Calculated properties

crystal  symmetry  functional  formation energy [eV per atom]
NdGdS₃  No. 63  DFT-r2SCAN  -2.4
MgInCrS₄  No. 74  DFT-r2SCAN  -1.1
Mg₂Ag₈Sb  No. 12  DFT-r2SCAN  -0.1
Pt₃In₄  No. 166  DFT-r2SCAN  -0.6
K2AgCu2Cl6  C2/m  r²SCAN+rVV10  -1.3
NaLu(SO₄)₂  No. 11  DFT-r2SCAN  -2.2
YAl4Sn  F-43m  DFT-r2SCAN  -0.2
Rb₂VW₃O₁₂  No. 12  r²SCAN+U  -2.3